Simulation summary

| Formula | Symmetry | System | Method | Remark | Ideal work of separation to form two surfaces relaxed with (1×1) periodicity [J/m2] |
|---|---|---|---|---|---|
| TiGe$_2$ (titanium digermanide) | Fddd, no. 70 | cleavage along the (001) plane, C54 structure, axes b < a < c, cut between atomic planes 2.19 Å apart, with Ti and Ge outermost on both sides | r²SCAN | not checked against measurements; the slab may have begun to change phase, so it may depend on the thickness | 3.31 |